| compound | symmetry | theory | volume [Å³ per atom] |
|---|---|---|---|
| Hf7ZrO16 | P1 | r²SCAN | 11 |
| Cu2HgSnSe2S2 | C2 | r²SCAN | 23 |